| Formula | Space group | Case | Method | Remark | Substitution energy [eV] |
|---|---|---|---|---|---|
| Cu5Si2S7 | P1 | Ag substituting for Cu (site 3 of 3), 1 in 10 | PET-OMat-S (machine-learned potential) | - | 0.51 |
| β-B3Si | - | nickel-for-silicon substitution (site 1 of 2), sublattice concentration 1/8 | GGA-PBEsol | - | 2.23 |
| La2Cu2Ga | C2/m, #12 | zinc-for-copper substitution, sublattice concentration 1/14 | HSE06 hybrid DFT | doubtful: it includes the strain energy of another functional's geometry | -0.15 |
| Pt5SSe4Te5 | P3m1, #156 | bromine-for-selenium substitution (site 4 of 4), sublattice concentration 1/12 | r2SCAN+D3(BJ) | - | 0.22 |
| ZrSiO4 | I41/amd | B substituting for Si, 1 in 8 | N12 | - | 3.75 |
| Co2HfSi2 | I4/mmm, #139 | rhenium-for-silicon substitution, sublattice concentration 1/10 | HSE06 hybrid DFT | - | 4.01 |
| Cr4CoGaS8 | F-43m, #216 | phosphorus-for-sulfur substitution (next to 1 Co and 3 Cr), sublattice concentration 1/32 | r2SCAN+rVV10 | doubtful: it includes the strain energy of another functional's geometry | 0.88 |
| ZrZnInAl | Pmmm, #47 | magnesium-for-indium substitution, sublattice concentration 1/8 | r2SCAN meta-GGA | doubtful | 0.03 |
| delta-strontium metasilicate | - | yttrium-for-strontium substitution (site 3 of 3), sublattice concentration 1/6 | r2SCAN meta-GGA | - | 1.40 |
| beta-InSe | P63/mmc | Mo substituting for Se, 1 in 16 | DFT-LDA | doubtful: it includes the strain energy of another functional's geometry | 5.34 |
| chalcopyrite CuGaTe2 | I-42d | As substituting for Cu, 1 in 8 | PET-MAD-S 1.6 (machine-learned potential) | - | 2.27 |
| monoclinic ZrO2 | P21/c | Mg substituting for Zr, 1 in 8 | r2SCAN meta-GGA | - | 7.91 |